## W(110) (clean surface), reaction HfCl4 → HfCl3* + Cl* at a full inhibitor layer of isopropanol (bound by iPrOH → C3H7O* + ½ H2; 4.0 per nm²), simulation cell cross-section 1.48 nm²
r2SCAN+rVV10 results
remark: the inhibitors move aside, over an unknown barrier
Bader charge of the reacting W atom at the transition state: 0.33 e
Bader charge of the reacting Hf atom at the transition state: 1.83 e
Bader charge of the reacting Cl atom at the transition state: -0.68 e